Simulation summary

Q: What does HSE06 hybrid DFT give for the (100) surface of K4AgCl5 [I4] (19.1 Å film)?
A: The mean nearest-neighbor separation is 2.885 Å, the z_max − z_min of the slab's atomic positions is 18.79 Å and the shortest nearest-neighbor distance is 2.599 Å.

Task: estimate the r2SCAN meta-GGA result for the (100) face of GaZn2La3 [Cmmm, orthorhombic] (5.2 Å film).
Answer: mean nearest-neighbor separation 3.108 Å, z_max − z_min of the slab's atomic positions 3.819 Å and shortest nearest-neighbor distance 3.075 Å

Q: What does r2SCAN meta-GGA give for the (110) face of HfTe4 [P4/mcc, tetragonal] (13.8 Å film)?
A: The mean nearest-neighbor separation is 2.846 Å, the z_max − z_min of the slab's atomic positions is 13.57 Å and the shortest nearest-neighbor distance is 2.720 Å.

Q: What does r2SCAN meta-GGA give for the (001) face of PdLa2As [Cmcm, orthorhombic] (4.4 Å film)?
A: The mean nearest-neighbor separation is 2.836 Å, the z_max − z_min of the slab's atomic positions is 2.334 Å and the shortest nearest-neighbor distance is 2.793 Å.

Q: What does DFT (PBEsol) give for the (100) surface of CaAuBiSe3 [P21/m] (15.1 Å film)?
A: The mean nearest-neighbor separation is 2.720 Å, the z_max − z_min of the slab's atomic positions is 14.05 Å and the shortest nearest-neighbor distance is 2.528 Å.

Task: estimate the r2SCAN meta-GGA result for the (100) face of AgAuHf [P4/nmm, tetragonal] (6.9 Å film).
Answer: mean nearest-neighbor separation 2.763 Å, z_max − z_min of the slab's atomic positions 5.289 Å and shortest nearest-neighbor distance 2.740 Å

Task: estimate the r2SCAN meta-GGA result for the (101) surface of V3B2 [P4/mbm] (5.3 Å film).
Answer: mean nearest-neighbor separation 2.021 Å, z_max − z_min of the slab's atomic positions 4.593 Å and shortest nearest-neighbor distance 1.731 Å

Q: What does HSE06 hybrid DFT give for the (10-10) face of Al3PAs2 [P63mc, hexagonal] (6.9 Å film)?
A: The mean nearest-neighbor separation is 2.365 Å, the z_max − z_min of the slab's atomic positions is 5.146 Å and the shortest nearest-neighbor distance is 2.257 Å.